compound & symmetry & case & functional & remark & surface energy [J/m2] & lab value \\
\hline
AgCd & #221 & (110)-oriented surface, 4.7 Å film & r2SCAN meta-GGA & - & 0.74 & - \\
gold dioxide & #141 & (001)-oriented surface, 11.8 Å film & PBE+D3(BJ) & doubtful: it includes the strain energy of another functional's geometry & 1.43 & - \\
tetragonal silicon disulfide & - & (110)-oriented surface, 9.5 Å film & DFT-LDA & - & 0.82 & - \\
cubic strontium fluoride & - & (111)-oriented surface, 10.0 Å film & PBE+D4 & doubtful: it includes the strain energy of another functional's geometry & 0.41 & surface energy 0.42 J/m² (single crystal, (111) face, cleavage) \\
AlNb & #187 & (11-20)-oriented surface, 5.9 Å film & DFT (PBE) & - & 1.79 & - \\
α-gallium oxide & #167 & (0001)-oriented surface, 9.0 Å film & WC & doubtful: it includes the strain energy of another functional's geometry & 1.11 & - \\
N3Sc2Y & #164 & (10-10)-oriented surface, 8.4 Å film & DFT-LDA & - & 3.36 & - \\
InN5Sc2Y2 & #71 & (010)-oriented surface, 4.7 Å film & PET-MAD-S 1.6 (machine-learned potential) & - & 1.10 & - \\
mercury telluride & #119 & (100)-oriented surface, 11.8 Å film & PET-OMat-S (machine-learned potential) & - & 0.10 & - \\
Ge3SSeTe & #8 & (010)-oriented surface, 8.0 Å film & RPBE & doubtful: it includes the strain energy of another functional's geometry & 0.06 & - \\
wulfenite (PbMoO4) & I41/a & (001) surface, 12.0 Å film & DFT (PBE) & doubtful: it includes the strain energy of another functional's geometry & 0.29 & - \\
CoCuV & #44 & (010)-oriented surface, 14.0 Å film & DFT (PBE) & doubtful: it includes the strain energy of another functional's geometry & 3.00 & - \\
bcc molybdenum & - & (111)-oriented surface, 5.4 Å film & BLYP & - & 2.46 & Mo (Im-3m): mean surface energy 1.96 J/m² (solid-vapor, at the melting point) \\
Mg2CdO3 & P-3m1 & (10-10) surface, 7.9 Å film & DFT-LDA & - & 2.64 & - \\
CTaW & #156 & (11-20)-oriented surface, 6.1 Å film & DFT (PBEsol) & - & 3.83 & - \\
1T-NiTe2 & P-3m1 & (10-10) surface, 16.6 Å film & DFT (PBE) & doubtful: it includes the strain energy of another functional's geometry & 0.43 & - \\
AgCu & #166 & (11-20)-oriented surface, 5.5 Å film & EAM (force field) & - & 1.27 & - \\
cesium tin(IV) iodide double perovskite & - & (111)-oriented surface, 7.0 Å film & revPBE+D3(BJ) & - & 0.19 & - \\
tin diselenide & #227 & (001)-oriented surface, 5.5 Å film & PBEsol+D3(BJ) & doubtful: it includes the strain energy of another functional's geometry & 0.60 & - \\
MgIn5 & P-62m & (10-10) surface, 15.1 Å film & DFT (PBE) & - & 0.35 & - \\
InAl2Sb3 & P3m1 & (11-20) surface, 9.0 Å film & DFT (PBE) & - & 0.45 & - \\
tantalum nitride & #194 & (10-10)-oriented surface, 10.0 Å film & SevenNet-0 (machine-learned potential) & - & 1.45 & - \\
Al2Mg & #164 & (11-20)-oriented surface, 7.4 Å film & SevenNet-l3i5 (machine-learned potential) & - & 0.66 & - \\
CHf4N & #65 & (010)-oriented surface, 7.6 Å film & PET-OMat-S (machine-learned potential) & - & 1.75 & - \\